hybrid DFT (HSE06) run on Zr4CoAg (P4/mmm) finished: formation enthalpy = -0.22 eV per atom